Calculated properties

According to r²SCAN+rVV10, the reaction O-H* + Ru(EtCp)2 → O-Ru(EtCp)* + EtCpH (Ru(EtCp)2 = bis(ethylcyclopentadienyl)ruthenium) on a-Ta$_{2}$O$_{5}$ (4.7 OH/nm²) (surface cell area 1.27 nm²) (remark: one patch of a glass that a learned potential made; the slab has a lower form) has a QTAIM charge of the reacting H atom at the transition state of 0.10 e and a QTAIM charge of the reacting Ru atom at the transition state of 0.77 e.